Task: estimate the r2SCAN+U+rVV10 result for (NH4)2MoCl6 (C2/m).
Answer: electron occupation of the 3p subshell per chlorine atom 5.5 and DOS-weighted average of E − E_VBM over occupied Cl 3p states -1.89 eV

Task: estimate the r2SCAN+U result for Al2CoO4 (P3m1).
Answer: electron occupation of the 3d subshell per cobalt atom 7.2, DOS-weighted average of E − E_VBM over occupied Co 3d states -2.84 eV, electron occupation of the 3p subshell per aluminum atom 0.7, DOS-weighted average of E − E_VBM over occupied Al 3p states -5.30 eV, electron occupation of the 2p subshell per oxygen atom 5.2 and DOS-weighted average of E − E_VBM over occupied O 2p states -4.25 eV

Q: What does DFT (r2SCAN) give for Ta7Cu3O19 (P63/m)?
A: The electron occupation of the 3d subshell per copper atom is 9.7, the DOS-weighted average of E − E_VBM over occupied Cu 3d states is -1.10 eV, the electron occupation of the 5d subshell per tantalum atom is 2.3, the DOS-weighted average of E − E_VBM over occupied Ta 5d states is -5.80 eV, the electron occupation of the 2p subshell per oxygen atom is 4.9 and the DOS-weighted average of E − E_VBM over occupied O 2p states is -4.55 eV.

Q: What does DFT (r2SCAN) give for Pt9CuGa2 (P4/mmm)?
A: The electron occupation of the 5d subshell per platinum atom is 8.9, the centroid of the occupied Pt 5d PDOS (EF = 0) is -3.46 eV, the electron occupation of the 3d subshell per copper atom is 9.7, the centroid of the occupied Cu 3d PDOS (EF = 0) is -2.21 eV, the electron occupation of the 4s subshell per gallium atom is 1.2 and the centroid of the occupied Ga 4s PDOS (EF = 0) is -7.12 eV.

Task: estimate the DFT (r2SCAN) result for Pr3Si2 (P4/mbm).
Answer: electron occupation of the 5d subshell per praseodymium atom 2.2, centroid of the occupied Pr 5d PDOS (EF = 0) -1.46 eV, electron occupation of the 3p subshell per silicon atom 3.0 and centroid of the occupied Si 3p PDOS (EF = 0) -2.05 eV

Task: estimate the DFT (r2SCAN) result for Hf6Os7Al16 (Fm-3m).
Answer: electron occupation of the 5d subshell per hafnium atom 3.0, centroid of the occupied Hf 5d PDOS (EF = 0) -2.35 eV, electron occupation of the 5d subshell per osmium atom 7.3, centroid of the occupied Os 5d PDOS (EF = 0) -2.81 eV, electron occupation of the 3p subshell per aluminum atom 2.2 and centroid of the occupied Al 3p PDOS (EF = 0) -3.98 eV

Task: estimate the DFT (r2SCAN) result for ScHfFeIr (F-43m).
Answer: electron occupation of the 3d subshell per scandium atom 1.9, centroid of the occupied Sc 3d PDOS (EF = 0) -2.35 eV, electron occupation of the 5d subshell per hafnium atom 3.1, centroid of the occupied Hf 5d PDOS (EF = 0) -2.61 eV, electron occupation of the 3d subshell per iron atom 7.0 and centroid of the occupied Fe 3d PDOS (EF = 0) -1.21 eV

Task: estimate the r2SCAN+rVV10 result for MnAuTe4 (P2/m).
Answer: electron occupation of the 3d subshell per manganese atom 5.4, centroid of the occupied Mn 3d PDOS (EF = 0) -3.50 eV, electron occupation of the 5d subshell per gold atom 9.5, centroid of the occupied Au 5d PDOS (EF = 0) -5.07 eV, electron occupation of the 5s subshell per tellurium atom 1.9 and centroid of the occupied Te 5s PDOS (EF = 0) -11.55 eV

Q: What does DFT (r2SCAN) give for Ba2IrPt3Ge4 (P-4m2)?
A: The electron occupation of the 5p subshell per barium atom is 6.0, the centroid of the occupied Ba 5p PDOS (EF = 0) is -13.15 eV, the electron occupation of the 5d subshell per iridium atom is 8.2, the centroid of the occupied Ir 5d PDOS (EF = 0) is -2.84 eV, the electron occupation of the 5d subshell per platinum atom is 9.0 and the centroid of the occupied Pt 5d PDOS (EF = 0) is -3.64 eV.

Task: estimate the DFT (r2SCAN) result for SnCoDy (Pnma).
Answer: electron occupation of the 5d subshell per dysprosium atom 2.3, centroid of the occupied Dy 5d PDOS (EF = 0) -2.22 eV, electron occupation of the 3d subshell per cobalt atom 7.8, centroid of the occupied Co 3d PDOS (EF = 0) -2.16 eV, electron occupation of the 5s subshell per tin atom 1.3 and centroid of the occupied Sn 5s PDOS (EF = 0) -7.96 eV

Task: estimate the DFT (r2SCAN) result for TiNi4Zn5 (P4/mmm).
Answer: electron occupation of the 3d subshell per titanium atom 3.2, centroid of the occupied Ti 3d PDOS (EF = 0) -1.59 eV, electron occupation of the 3d subshell per nickel atom 9.1, centroid of the occupied Ni 3d PDOS (EF = 0) -1.81 eV, electron occupation of the 3d subshell per zinc atom 10 and centroid of the occupied Zn 3d PDOS (EF = 0) -7.41 eV

Q: What does r2SCAN+rVV10 give for CeKRbBr6 (P-31c)?
A: The electron occupation of the 4p subshell per rubidium atom is 6.0, the DOS-weighted average of E − E_VBM over occupied Rb 4p states is -8.91 eV, the electron occupation of the 3p subshell per potassium atom is 6.0, the DOS-weighted average of E − E_VBM over occupied K 3p states is -11.60 eV, the electron occupation of the 5d subshell per cerium atom is 2.0 and the electron occupation of the 4f subshell per cerium atom is 1.0.

Task: estimate the DFT (r2SCAN) result for ordered Zr1.5Ti0.5In (Cmmm).
Answer: electron occupation of the 4d subshell per zirconium atom 3.1, centroid of the occupied Zr 4d PDOS (EF = 0) -1.39 eV, electron occupation of the 3d subshell per titanium atom 2.8, centroid of the occupied Ti 3d PDOS (EF = 0) -1.08 eV, electron occupation of the 5s subshell per indium atom 1.1 and centroid of the occupied In 5s PDOS (EF = 0) -6.00 eV

Task: estimate the DFT (r2SCAN) result for ErK3Si2O7 (P63/mcm).
Answer: electron occupation of the 2p subshell per oxygen atom 5.2 and DOS-weighted average of E − E_VBM over occupied O 2p states -2.15 eV

Q: What does DFT (r2SCAN) give for Mn3BaAs3 (P63/m)?
A: The electron occupation of the 4p subshell per arsenic atom is 4.2 and the centroid of the occupied As 4p PDOS (EF = 0) is -2.94 eV.

Task: estimate the DFT (r2SCAN) result for Sc3IrGe3 (Pnma).
Answer: electron occupation of the 4p subshell per germanium atom 3.1 and centroid of the occupied Ge 4p PDOS (EF = 0) -3.56 eV